Computed values

Hf$_3$Ru$_2$Pd (space group P4/mmm)
functional: BEEF-vdW
density of states N(E) averaged over approximately E$_F$ ± 0.2 eV: 0.600 states/eV per atom

TaNbCN (space group P3m1), (11$\bar{2}$0) surface plane, 6.0 Å film
functional: r2SCAN meta-GGA
density of states N(E) averaged over approximately E$_F$ ± 0.2 eV: 0.574 states/eV per atom

Ca$_2$YGa$_6$ (space group P6/mmm)
functional: HSE06 hybrid DFT
remark: doubtful
density of states N(E) averaged over approximately E$_F$ ± 0.2 eV: 0.338 states/eV per atom

Ta$_7$Mo (space group R$\bar{3}$m), (11$\bar{2}$0) surface plane, 6.9 Å film
functional: r2SCAN meta-GGA
density of states N(E) averaged over approximately E$_F$ ± 0.2 eV: 1.190 states/eV per atom

YSc$_2$Cu, (110)-oriented film, about 8 Å thick (on the ordered crystal's own axes), with Li for the outermost Sc
functional: HSE06 hybrid DFT
density of states N(E) averaged over approximately E$_F$ ± 0.2 eV: 0.772 states/eV per atom

Ca$_4$Ga$_2$Al (space group R$\bar{3}$m), (10$\bar{1}$1) surface plane, 8.7 Å film
functional: PBEsol+D3(BJ)
density of states N(E) averaged over approximately E$_F$ ± 0.2 eV: 1.226 states/eV per atom

Sc$_3$Pd$_2$Cu (space group P4/mmm), (110) surface plane, 9.2 Å film
functional: r2SCAN+D3(BJ)
remark: doubtful
density of states N(E) averaged over approximately E$_F$ ± 0.2 eV: 0.637 states/eV per atom

Sr$_2$P (space group Fd$\bar{3}$m), (001) surface plane, 9.3 Å film
functional: DFT (PBEsol)
density of states N(E) averaged over approximately E$_F$ ± 0.2 eV: 0.612 states/eV per atom